DFT results

Formula  Symmetry  Functional  Calculated band gap [eV]
Cd2La3As6  C2/m, No. 12  HSE06  0.0